Calculated properties

Within ωB97M-V/SMD//B3LYP-D4 with 12 explicit outer waters and a learned potential's vibrations, the aqueous conversion of [Hf(O2)(OH)4(H2O)]²⁻ (pentagonal bipyramidal, singlet, ligand bound by 2 O) to [Hf(HO2)(OH)5]²⁻ (octahedral, singlet, ligand bound by 1 O, protonated at O) (balanced by liquid water; ligand, in any protonation state: peroxide) (remark: not checked against measurements; unsure by about 10 kJ/mol) is found to have a standard Gibbs energy change at 25 °C of 18.0 kJ/mol. the aqueous conversion of [Fe(CN)(H2O)5]²⁺ (octahedral, sextet, ligand bound by 1 C) to [Fe(HCN)(OH)(H2O)4]²⁺ (octahedral, sextet, ligand bound by 1 N, protonated at C) (balanced by liquid water; ligand, in any protonation state: cyanide) was studied in ωB97M-V/SMD//B3LYP-D4 with 12 explicit outer waters and a learned potential's vibrations (remark: not checked against measurements; unsure by about 10 kJ/mol; a structure keeps a stray imaginary mode), where its standard Gibbs energy change at 25 °C equals 19.0 kJ/mol. Within ωB97M-V/SMD//B3LYP-D4 with no outer waters, the aqueous conversion of [Zn(HPO4)(H2O)5] (octahedral, singlet, ligand bound by 1 phosphoryl O, protonated at phosphoryl O) to [Zn(HPO4)(H2O)3] (tetrahedral, singlet, ligand bound by 1 phosphoryl O, protonated at phosphoryl O) (balanced by liquid water; ligand, in any protonation state: phosphate) (remark: not checked against measurements) is found to have a standard Gibbs energy change at 25 °C of 21.8 kJ/mol. Within r²SCAN-D4/SMD//B3LYP-D4 with no outer waters, the aqueous conversion of [Ni(C6H6O7)(H2O)3] (octahedral, triplet, ligand bound by 1 alcohol OH and 2 carboxyl O, protonated at carboxyl O and coordinated alcohol O) to [Ni(C6H6O7)(H2O)5] (octahedral, triplet, ligand bound by 1 carboxyl O, protonated at alcohol O and carboxyl O) (balanced by liquid water; ligand, in any protonation state: citrate) (remark: not checked against measurements) is found to have a standard Gibbs energy change at 25 °C of 16.0 kJ/mol. Within LC-ωPBE-D3(BJ)/SMD//B3LYP-D4 with no outer waters, the aqueous conversion of [WO2(C3H2O4)(OH)(H2O)]⁻ (distorted octahedral, singlet, ligand bound by 2 carboxyl O) to [WO2(C3H2O4)(OH)]⁻ (trigonal bipyramidal, singlet, ligand bound by 2 carboxyl O) (balanced by liquid water; ligand, in any protonation state: malonate) (remark: not checked against measurements) is found to have a standard Gibbs energy change at 25 °C of 5.6 kJ/mol. Within r²SCAN-D4/SMD//B3LYP-D4 with no outer waters, the aqueous conversion of [Sc(HPO4)(H2O)5]⁺ (pentagonal bipyramidal, singlet, ligand bound by 2 phosphoryl O, protonated at phosphoryl O) to [Sc(H2PO4)(OH)(H2O)5]⁺ (capped trigonal prismatic, singlet, ligand bound by 1 phosphoryl O, protonated at phosphoryl O ×2) (balanced by liquid water; ligand, in any protonation state: phosphate) (remark: not checked against measurements) is found to have a standard Gibbs energy change at 25 °C of 10.2 kJ/mol. Within ωB97M-V/SMD//B3LYP-D4 with no outer waters, the aqueous conversion of C10H15N2O8⁻ (singlet, protonated at amine N ×2 and carboxyl O) to C10H15N2O8⁻ (singlet, closed by a hydrogen bond from an acidic OH to another of its oxygens, protonated at amine N ×2 and carboxyl O) (ligand, in any protonation state: ethylenediaminetetraacetate) (remark: not checked against measurements) is found to have a standard Gibbs energy change at 25 °C of 3.4 kJ/mol. the aqueous conversion of [Hg(OH)(H2O)2]⁺ (distorted T-shaped, singlet) to [Hg(OH)(H2O)]⁺ (linear, singlet) (liquid water as the balancing species) was studied in LC-ωPBE-D3(BJ)/SMD//B3LYP-D4 with no outer waters (remark: not checked against measurements), where its standard Gibbs energy change at 25 °C equals -1.1 kJ/mol. the aqueous conversion of [Cu(C10H12N2O8)(H2O)]³⁻ (distorted trigonal bipyramidal, singlet, ligand bound by 2 amine N and 2 carboxyl O) to [Cu(C10H12N2O8)(H2O)]³⁻ (trigonal bipyramidal, singlet, ligand bound by 2 amine N and 2 carboxyl O) (ligand, in any protonation state: ethylenediaminetetraacetate) was studied in r²SCAN-D4/SMD//B3LYP-D4 with no outer waters (remark: not checked against measurements), where its standard Gibbs energy change at 25 °C equals 2.6 kJ/mol. the aqueous conversion of [YCl2(H2O)6]⁺ (dodecahedral, singlet) to [YCl2(H2O)4]⁺ (octahedral, singlet) (balanced by liquid water) was studied in PBE0-D3(BJ)/SMD//B3LYP-D4 with no outer waters (remark: not checked against measurements), where its standard Gibbs energy change at 25 °C equals 5.2 kJ/mol. the aqueous conversion of [Bi(C2H8N2)(H2O)5]³⁺ (distorted pentagonal bipyramidal, singlet, ligand bound by 2 amine N) to [Bi(C2H8N2)(H2O)4]³⁺ (octahedral, singlet, ligand bound by 2 amine N) (balanced by liquid water; ligand, in any protonation state: ethylenediamine) was studied in r²SCAN-D4/SMD//B3LYP-D4 with no outer waters (remark: not checked against measurements), where its standard Gibbs energy change at 25 °C equals 7.1 kJ/mol. the aqueous conversion of [TiO(C2H3O2)(H2O)4]⁺ (distorted pentagonal bipyramidal, singlet, ligand bound by 2 carboxyl O) to [TiO(C2H4O2)(OH)(H2O)3]⁺ (octahedral, singlet, ligand bound by 1 carboxyl O, protonated at carboxyl O) (balanced by liquid water; ligand, in any protonation state: acetate) was studied in LC-ωPBE-D3(BJ)/SMD//B3LYP-D4 with no outer waters (remark: not checked against measurements), where its standard Gibbs energy change at 25 °C equals 7.2 kJ/mol. the aqueous conversion of [MnF3(H2O)3]⁻ (distorted octahedral, sextet) to [MnF3(H2O)]⁻ (tetrahedral, sextet) (balanced by liquid water) was studied in r²SCAN-D4/SMD//B3LYP-D4 with no outer waters (remark: not checked against measurements), where its standard Gibbs energy change at 25 °C equals -9.7 kJ/mol. Within r²SCAN-D4/SMD//B3LYP-D4 with no outer waters, the aqueous conversion of [Zn(C2H4NO2)(OH)(H2O)3] (octahedral, singlet, ligand bound by 1 amine N and 1 carboxyl O) to [Zn(C2H4NO2)(OH)(H2O)] (tetrahedral, singlet, ligand bound by 1 amine N and 1 carboxyl O) (balanced by liquid water; ligand, in any protonation state: glycinate) (remark: not checked against measurements) is found to have a standard Gibbs energy change at 25 °C of -10.6 kJ/mol. the aqueous conversion of [RuO(HO2)(O2)(OH)(H2O)] (trigonal bipyramidal, triplet, ligand bound by 2 O, protonated at O) to [RuO(HO2)2(OH)2] (trigonal bipyramidal, singlet, ligand bound by 2 O, protonated at O ×2) (balanced by liquid water; ligand, in any protonation state: peroxide) was studied in ωB97M-V/SMD//B3LYP-D4 with no outer waters (remark: not checked against measurements; a ligand is largely a radical, so the oxidation state is only formal), where its standard Gibbs energy change at 25 °C equals 30.4 kJ/mol. the aqueous conversion of [Ti(C4H5O4)(OH)3(H2O)] (distorted octahedral, singlet, ligand bound by 2 carboxyl O, protonated at carboxyl O) to [Ti(C4H5O4)(OH)3(H2O)2] (octahedral, singlet, ligand bound by 1 carboxyl O, protonated at carboxyl O) (balanced by liquid water; ligand, in any protonation state: succinate) was studied in r²SCAN-D4/SMD//B3LYP-D4 with no outer waters (remark: not checked against measurements), where its standard Gibbs energy change at 25 °C equals -0.1 kJ/mol. Within PBE0-D3(BJ)/SMD//B3LYP-D4 with no outer waters, the aqueous conversion of [Ni(C6H6O7)(H2O)3] (octahedral, triplet, ligand bound by 1 alcohol OH and 2 carboxyl O, protonated at carboxyl O and coordinated alcohol O) to [Ni(C6H6O7)(H2O)4] (octahedral, triplet, ligand bound by 1 alcohol OH and 1 carboxyl O, protonated at carboxyl O and coordinated alcohol O) (balanced by liquid water; ligand, in any protonation state: citrate) (remark: not checked against measurements) is found to have a standard Gibbs energy change at 25 °C of 14.6 kJ/mol. the aqueous conversion of [Co(NH3)(H2O)5]²⁺ (octahedral, quartet) to [Co(NH3)(H2O)4]²⁺ (trigonal bipyramidal, quartet) (balanced by liquid water) was studied in r²SCAN-D4/SMD//B3LYP-D4 with no outer waters (remark: not checked against measurements), where its standard Gibbs energy change at 25 °C equals 19.8 kJ/mol. Within ωB97M-V/SMD//B3LYP-D4 with no outer waters, the aqueous conversion of [Sb(H2PO4)(OH)2(H2O)2] (roughly square pyramidal, singlet, ligand bound by 1 phosphoryl O, protonated at phosphoryl O ×2) to [Sb(H2PO4)(OH)2(H2O)] (seesaw, singlet, ligand bound by 1 phosphoryl O, protonated at phosphoryl O ×2) (balanced by liquid water; ligand, in any protonation state: phosphate) (remark: not checked against measurements) is found to have a standard Gibbs energy change at 25 °C of -3.9 kJ/mol. the aqueous conversion of [NiF3(H2O)3]⁻ (octahedral, triplet) to [NiF3(H2O)2]⁻ (square pyramidal, triplet) (balanced by liquid water) was studied in LC-ωPBE-D3(BJ)/SMD//B3LYP-D4 with no outer waters (remark: not checked against measurements), where its standard Gibbs energy change at 25 °C equals -0.5 kJ/mol. the aqueous conversion of [Cu(NO3)2(H2O)4] (octahedral, doublet, ligand bound by 2 O) to [Cu(NO3)2(H2O)3] (square pyramidal, doublet, ligand bound by 2 O) (balanced by liquid water; ligand, in any protonation state: nitrate) was studied in r²SCAN-D4/SMD//B3LYP-D4 with no outer waters (remark: not checked against measurements), where its standard Gibbs energy change at 25 °C equals -7.6 kJ/mol. Within ωB97M-V/SMD//B3LYP-D4 with no outer waters, the aqueous conversion of [Sc(H3SiO4)(H2O)5]²⁺ (octahedral, singlet, ligand bound by 1 O, protonated at O ×3) to [Sc(H3SiO4)(H2O)6]²⁺ (capped trigonal prismatic, singlet, ligand bound by 1 O, protonated at O ×3) (balanced by liquid water; ligand, in any protonation state: silicate) (remark: not checked against measurements) is found to have a standard Gibbs energy change at 25 °C of 10.6 kJ/mol. the aqueous conversion of [In(C2H7NO)2(H2O)2]³⁺ (octahedral, singlet, ligand bound by 2 alcohol OH and 2 amine N, protonated at coordinated alcohol O ×2) to [In(C2H7NO)2(H2O)3]³⁺ (octahedral, singlet, ligand bound by 1 alcohol OH and 2 amine N, protonated at alcohol O and coordinated alcohol O) (balanced by liquid water; ligand, in any protonation state: ethanolamine) was studied in ωB97M-V/SMD//B3LYP-D4 with 12 explicit outer waters and a learned potential's vibrations (remark: not checked against measurements; unsure by about 10 kJ/mol), where its standard Gibbs energy change at 25 °C equals 10.0 kJ/mol. the aqueous conversion of [La(C6H5O7)(H2O)6] (tricapped trigonal prismatic, singlet, ligand bound by 3 carboxyl O, protonated at alcohol O) to [La(C6H5O7)(H2O)6] (tricapped trigonal prismatic, singlet, ligand bound by 1 alcohol OH and 2 carboxyl O, protonated at coordinated alcohol O) (ligand, in any protonation state: citrate) was studied in LC-ωPBE-D3(BJ)/SMD//B3LYP-D4 with no outer waters (remark: not checked against measurements), where its standard Gibbs energy change at 25 °C equals -17.9 kJ/mol. Within r²SCAN-D4/SMD//B3LYP-D4 with no outer waters, the aqueous conversion of [Ba(C2O4)(H2O)8] (tricapped trigonal prismatic, singlet, ligand bound by 1 carboxyl O) to [Ba(C2O4)(H2O)6] (dodecahedral, singlet, ligand bound by 2 carboxyl O) (balanced by liquid water; ligand, in any protonation state: oxalate) (remark: not checked against measurements) is found to have a standard Gibbs energy change at 25 °C of -0.7 kJ/mol. the aqueous conversion of [Ti(C2H7O7P2)(OH)(H2O)3]²⁺ (octahedral, singlet, ligand bound by 2 phosphoryl O, protonated at alcohol O and phosphoryl O ×3) to [Ti(C2H6O7P2)(H2O)5]²⁺ (pentagonal bipyramidal, singlet, ligand bound by 2 phosphoryl O, protonated at alcohol O and phosphoryl O ×2) (balanced by liquid water; ligand, in any protonation state: 1-hydroxyethane-1,1-diphosphonate) was studied in ωB97M-V/SMD//B3LYP-D4 with no outer waters (remark: not checked against measurements), where its standard Gibbs energy change at 25 °C equals 47.2 kJ/mol. Within r²SCAN-D4/SMD//B3LYP-D4 with no outer waters, the aqueous conversion of [CeCl2(H2O)7]⁺ (capped square antiprismatic, doublet) to [CeCl2(H2O)5]⁺ (capped trigonal prismatic, doublet) (liquid water as the balancing species) (remark: not checked against measurements; Ce's f orbital was held fixed, which can move it by several kJ/mol) is found to have a standard Gibbs energy change at 25 °C of 3.2 kJ/mol. the aqueous conversion of [Sb(H2PO4)(OH)2(H2O)2] (roughly square pyramidal, singlet, ligand bound by 1 phosphoryl O, protonated at phosphoryl O ×2) to [Sb(H2PO4)(OH)2] (trigonal pyramidal, singlet, ligand bound by 1 phosphoryl O, protonated at phosphoryl O ×2) (balanced by liquid water; ligand, in any protonation state: phosphate) was studied in PBE0-D3(BJ)/SMD//B3LYP-D4 with no outer waters (remark: not checked against measurements), where its standard Gibbs energy change at 25 °C equals -6.3 kJ/mol. the aqueous conversion of [RuF(OH)4(H2O)]⁻ (octahedral, triplet) to [RuF(OH)4]⁻ (trigonal bipyramidal, singlet) (liquid water as the balancing species) was studied in PBE0-D3(BJ)/SMD//B3LYP-D4 with no outer waters (remark: not checked against measurements), where its standard Gibbs energy change at 25 °C equals 19.0 kJ/mol. the aqueous conversion of [In(CH2N5)(CH3N5)(OH)(H2O)3]⁺ (octahedral, singlet, ligand bound by 2 ring N, protonated at ring N) to [In(CH3N5)2(OH)2(H2O)]⁺ (trigonal bipyramidal, singlet, ligand bound by 2 ring N, protonated at ring N ×2) (balanced by liquid water; ligand, in any protonation state: 5-aminotetrazolate) was studied in LC-ωPBE-D3(BJ)/SMD//B3LYP-D4 with no outer waters (remark: not checked against measurements), where its standard Gibbs energy change at 25 °C equals -0.3 kJ/mol. the aqueous conversion of [In(NCS)(H2O)5]²⁺ (octahedral, singlet, ligand bound by 1 N) to [In(NCS)(H2O)6]²⁺ (pentagonal bipyramidal, singlet, ligand bound by 1 N) (balanced by liquid water; ligand, in any protonation state: thiocyanate) was studied in ωB97M-V/SMD//B3LYP-D4 with 12 explicit outer waters and a learned potential's vibrations (remark: not checked against measurements; unsure by about 10 kJ/mol), where its standard Gibbs energy change at 25 °C equals 13.0 kJ/mol. the aqueous conversion of [TaOF3(OH)(H2O)]⁻ (distorted octahedral, singlet) to [TaOF3(OH)]⁻ (square pyramidal, singlet) (liquid water as the balancing species) was studied in r²SCAN-D4/SMD//B3LYP-D4 with no outer waters (remark: not checked against measurements), where its standard Gibbs energy change at 25 °C equals 14.3 kJ/mol.